{"compound": "Au6Ag2Zn3", "space_group": "C2/m", "system": "(001) surface, 10.3 Å film", "method": "rVV10+SOC", "surface formation energy [J/m2]": 1.2}